Computed values

According to r2SCAN meta-GGA, NaLiGeWN4 (I-4) has a bulk modulus B$_0$ of 106 GPa.

At the r2SCAN meta-GGA level, cubic Ti$_4$Re$_2$O (331) (Fd$\bar{3}$m, no. 227) shows a specific surface energy of 2.38 J m-2.

At the r2SCAN meta-GGA level, hexagonal Tc$_3$Pt (P6$_3$/mmc, no. 194) shows a D$_{calc}$ of 14.14 g/cm3, an energy relative to competing phases of -200 meV per atom, a cohesion energy of 6.41 eV per atom and a total density of states (TDOS) at E$_F$ of 0.35 per eV per atom.

At the r2SCAN meta-GGA level, Mo2FeAl3 (R-3m) shows a D$_{calc}$ of 6.52 g/cm3, an energy relative to competing phases of 93 meV per atom, a cohesion energy of 4.66 eV per atom and a total density of states (TDOS) at E$_F$ of 0.57 per eV per atom.

According to r2SCAN meta-GGA, half-Heusler MgCuBi (remark: with spin-orbit coupling) has an energy relative to competing phases of 43 meV per atom.

According to RPBE, orthorhombic BaCaZn (010) (Cmcm, no. 63) has an adsorption energy of atomic nitrogen at the GGA-RPBE level of -0.84 eV.

At the r2SCAN+rVV10 level, TlAlAs2 (P-4m2) shows a volume per atom of 26.1 Å³/atom.

At the r2SCAN meta-GGA level, monoclinic Rb$_3$La$_2$V$_3$O$_{12}$ (C2/c, no. 15) shows a shear modulus G of 25 GPa and a modulus of elasticity of 63 GPa.

According to r2SCAN meta-GGA, tetragonal Mo$_4$NiGe$_3$ (112) (I4/mcm, no. 140) (treated as non-magnetic) has a specific surface energy of 1.90 J m-2.

At the r2SCAN meta-GGA level, hexagonal ZrPd$_3$ (10$\bar{1}$0) (P6$_3$/mmc, no. 194) shows a work function φ of 4.78 eV.

At the r2SCAN meta-GGA level, hexagonal TiMoN$_2$ (P6$_3$/mmc, no. 194) shows a bulk modulus B$_0$ of 323 GPa.

At the r2SCAN meta-GGA level, the (001) surface of Pd8GeS (P-4) (remark: on (001), next to Pd) shows an energy barrier for H$_2$ dissociation from the molecularly adsorbed state (r²SCAN) of 0.19 eV, an energy of the H$_2$ dissociation transition state with the r2SCAN functional of -0.12 eV and an E$_{FS}$(H$_2$ dissociation, adjacent fragments, r²SCAN) of -0.91 eV.

At the r2SCAN meta-GGA level, tetragonal MnAlSi (P4/nmm, no. 129) shows a formation energy per atom of -0.28 eV per atom.

At the r2SCAN meta-GGA level, orthorhombic CrCo$_6$Be$_5$ (Cmmm, no. 65) shows a shear modulus G of 144 GPa and a modulus of elasticity of 358 GPa.

At the r2SCAN meta-GGA level, FeAs3 (Im-3) shows a D$_{calc}$ of 6.49 g/cm3, an energy relative to competing phases of 17 meV per atom, a cohesion energy of 3.40 eV per atom and a total density of states (TDOS) at E$_F$ of 0.11 per eV per atom.

At the r2SCAN meta-GGA level, SrGdScZrS6 (Pmc21) shows a D$_{calc}$ of 4.33 g/cm3, an energy relative to competing phases of 67 meV per atom and a cohesion energy of 5.46 eV per atom.

According to r2SCAN meta-GGA, triclinic Ti$_8$C$_3$N$_4$ (P1, no. 1) has a volume per atom of 10.4 Å³/atom.

According to HSE06 hybrid DFT, orthorhombic ordered BeTe$_{0.25}$Se$_{0.75}$ (Pmn2$_1$, no. 31) has a theoretical energy gap of 3.68 eV.

At the r2SCAN meta-GGA level, trigonal Sc$_2$C (P$\bar{3}$m1, no. 164) shows a D$_{calc}$ of 3.13 g/cm3, an energy relative to competing phases of 26 meV per atom, a cohesion energy of 5.78 eV per atom and a total density of states (TDOS) at E$_F$ of 0.44 per eV per atom.

At the RPBE level, SmPd5Si(001) surface (P4/mmm, tetragonal) shows an adsorption energy of atomic oxygen at the GGA-RPBE level of -0.96 eV, a RPBE-calculated adsorption energy E$_{ads}$ for CO of -1.24 eV and an E$_{ads}$(O) − E$_{ads}$(CO) (RPBE) of 0.27 eV.

According to r2SCAN meta-GGA, tetragonal PbLa$_2$S$_4$ (100) (I$\bar{4}$2d, no. 122) has a r2SCAN-calculated energy of nondissociative adsorption of H$_2$ of -0.11 eV.

According to r2SCAN meta-GGA, Ba4Al6O12(O2) (I-42m) has an ε$_{elec}$ from r2SCAN of 2.65.

At the r2SCAN+rVV10 level, tetragonal La$_2$SnO (P4/nmm, no. 129) shows a surface energy for the energetically favored orientation and termination of 0.61 J m-2 and a work function Φ for the most stable facet and termination of 3.40 eV.

At the r2SCAN meta-GGA level, tetragonal Fe$_3$CoAl$_4$ (112) (P4/mmm, no. 123) shows a work function φ of 4.55 eV.

According to r2SCAN meta-GGA, RuSi2 (I4/mmm) has a net magnetization of 0.00 Bohr magnetons per atom.

According to r2SCAN+rVV10, triclinic Cs$_3$SeS$_4$ (P1, no. 1) has a D$_{calc}$ of 3.64 g/cm3, an energy relative to competing phases of 31 meV per atom and a cohesion energy of 3.10 eV per atom.

According to r2SCAN meta-GGA, rhombohedral Hf$_2$N (0001) (R$\bar{3}$m, no. 166) has a work function φ of 4.72 eV.

At the r2SCAN+rVV10 level, HfZr3TiTcSe12 (P1) shows a formation energy per atom of -1.30 eV per atom.

At the r2SCAN+rVV10 level, monoclinic LiAgMgSnO$_4$ (P2$_1$/c, no. 14) shows a net magnetization of 0.00 Bohr magnetons per atom.

According to r2SCAN meta-GGA, tetragonal ScZr$_4$N$_5$ (I4/m, no. 87) has a D$_{calc}$ of 6.69 g/cm3, an energy relative to competing phases of 5 meV per atom, a cohesion energy of 7.08 eV per atom and a total density of states (TDOS) at E$_F$ of 0.29 per eV per atom.

At the r2SCAN+rVV10 level, rhombohedral HgSn(BO$_3$)$_2$ (R$\bar{3}$, no. 148) shows a bulk modulus B$_0$ of 150 GPa.

At the r2SCAN meta-GGA level, orthorhombic SrYPt$_2$ (001) (Pmmn, no. 59) shows a specific surface energy of 0.43 J m-2.